PET-MAD-S 1.6 (machine-learned potential) predicts that HfZrGe2O8 [No. 3] (-0.5% biaxial strain in the (100) plane) has an E_strain of 0.401 meV per atom and an average in-plane stress (tensile positive) of -1.084 GPa.

GGA-PBE gives MgZn3O4 [P-43m] (+3% uniaxial strain along [001], other dimensions held) an E_strain of 4.945 meV per atom and an applied uniaxial stress (σ > 0 for tension) of 4.522 GPa.

PET-OMat-S (machine-learned potential) predicts that PtNiSi2 [No. 26] (+2% biaxial strain in the (010) plane) has an E_strain of 8.504 meV per atom and an average in-plane stress (tensile positive) of 4.716 GPa.

PBE+D4 predicts that MgAl3 [No. 65] (-3% biaxial strain in the (001) plane) (remark: doubtful) has an E_strain of 13.92 meV per atom.

MACE-MPA-0 (machine-learned potential) predicts that Hf3Ti2N5 [No. 166] (-2.4% biaxial strain in the (0001) plane, other dimensions held) has an E_strain of 25.68 meV per atom and an average in-plane stress (tensile positive) of -16.64 GPa.

SevenNet-l3i5+D3(BJ) (machine-learned potential) predicts that Zr2FeSe2S2 [No. 8] (-1% biaxial strain in the (001) plane) has an E_strain of 1.637 meV per atom and an average in-plane stress (tensile positive) of -1.317 GPa.

SevenNet-0+D3(BJ) (machine-learned potential) gives Hf2ZrTiO8 [No. 10] (+1% uniaxial strain along [001]) an E_strain of 0.424 meV per atom and an applied uniaxial stress (σ > 0 for tension) of 1.147 GPa.

GGA-PBEsol gives CdHgTe2 [No. 26] (+2.4% uniaxial strain along [100]) an E_strain of 2.134 meV per atom and an applied uniaxial stress (σ > 0 for tension) of 0.876 GPa.

SevenNet-l3i5 (machine-learned potential) predicts that TiTa2NbC4 [No. 8] (+3% biaxial strain in the (010) plane) has an E_strain of 33.21 meV per atom and an average in-plane stress (tensile positive) of 15.46 GPa.

rev-vdW-DF2 predicts that Na4H3F [No. 221] (+1% uniaxial strain along [110]) has an E_strain of 0.232 meV per atom and an applied uniaxial stress (σ > 0 for tension) of 0.537 GPa.

r²SCAN predicts that WMo2Si6 [C222] (+1% biaxial strain in the (010) plane) has an E_strain of 4.112 meV per atom and an average in-plane stress (tensile positive) of 5.057 GPa.

SevenNet-0 (machine-learned potential) predicts that Li2FeNiO4 [No. 119] (+1.6% biaxial strain in the (110) plane) has an E_strain of 2.301 meV per atom and an average in-plane stress (tensile positive) of 2.525 GPa.

PET-OMat-S (machine-learned potential) predicts that wurtzite aluminum nitride (-1% uniaxial strain along [0001]) has an E_strain of 1.152 meV per atom and an applied uniaxial stress (σ > 0 for tension) of -3.303 GPa.

PET-MAD-S 1.6 (machine-learned potential) predicts that Na2Li3F5 [No. 139] (+1.5% biaxial strain in the (001) plane) has an E_strain of 1.773 meV per atom and an average in-plane stress (tensile positive) of 1.823 GPa.

PET-OMat-S (machine-learned potential) gives Na2Re2AsP [No. 99] (+3% biaxial strain in the (001) plane) an E_strain of 14.85 meV per atom and an average in-plane stress (tensile positive) of 4.390 GPa.

GGA-PBEsol predicts that 3C-SiC [F-43m] (+1% biaxial strain in the (111) plane) has an E_strain of 3.690 meV per atom and an average in-plane stress (tensile positive) of 5.676 GPa.

MACE-MPA-0 (machine-learned potential) predicts that hexagonal tantalum disilicide (-0.75% biaxial strain in the (11-20) plane) has an E_strain of 3.039 meV per atom and an average in-plane stress (tensile positive) of -4.571 GPa.

LDA predicts that Sr2ZnMoO6 [Fm-3m] (+2% uniaxial strain along [001]) has an E_strain of 2.357 meV per atom and an applied uniaxial stress (σ > 0 for tension) of 3.220 GPa.

LDA predicts that YPtBi [F-43m] (+0.8% uniaxial strain along [001]) has an E_strain of 0.581 meV per atom and an applied uniaxial stress (σ > 0 for tension) of 0.971 GPa.

MACE-MPA-0 (machine-learned potential) gives Ge2SnSiO8 [No. 1] (-2.25% biaxial strain in the (001) plane, other dimensions held) an E_strain of 3.596 meV per atom and an average in-plane stress (tensile positive) of -1.433 GPa.

r²SCAN gives a sheet of MoSeTe (+2.4% biaxial strain in its plane) an E_strain of 14.52 meV per atom and an average in-plane stress σ2D (+ tensile, − compressive) of 2.732 N/m.

PET-OMAD-S (machine-learned potential) predicts that zinc-blende germanium carbide (-2.25% biaxial strain in the (110) plane) has an E_strain of 16.89 meV per atom and an average in-plane stress (tensile positive) of -10.50 GPa.

PET-OMAD-S (machine-learned potential) gives Co3NiSi4 [No. 146] (-2% biaxial strain in the (11-20) plane) an E_strain of 11.33 meV per atom and an average in-plane stress (tensile positive) of -8.736 GPa.

PET-MAD-S 1.6 (machine-learned potential) predicts that InAl2N3 [No. 9] (-0.75% biaxial strain in the (010) plane) has an E_strain of 1.485 meV per atom and an average in-plane stress (tensile positive) of -2.660 GPa.